compound  symmetry  system  functional  work function [eV]
Al5Se8  -  (001) film, thickness ≈ 10 Å, S substituted for the outermost Se  PBEsol  5.57
Hf3Rh2PdGaAl2  Amm2  (010) surface, 6.2 Å film  r2SCAN  4.19
monoclinic Hf5TiN5  C2/m  (100) surface, 9.4-Å-thick slab  PBEsol  3.38
tetragonal Hf4CuZn  P4/mmm  (110) surface, 8.9-Å-thick slab  r2SCAN  4.17
trigonal NiAuAgIn2  P3m1  (11-20) surface, 6.6-Å-thick slab  PBEsol  4.52
Zr4CoGa  P4/mcc  (101) surface, 4.1 Å film  HSE06  3.62
orthorhombic Mg3PdCu  Cmcm  (100) surface, 6.7-Å-thick slab  rev-vdW-DF2  4.04
AuNiBi2  P-3m1  (10-10) surface, 11.3 Å film  vdW-DF3-opt1  4.32